Simulation summary

Within LDA, orthorhombic Cs2I6PbSn (space group Pmc21, orthorhombic) is found to have a bulk modulus of 18 GPa.
Within GGA-PBEsol, trigonal ordered ScIn0.5Ga0.5O3 (space group P-3m1, trigonal) (-0.8% biaxial strain in the (0001) plane) is found to have a volume of 12.0 Å³/atom.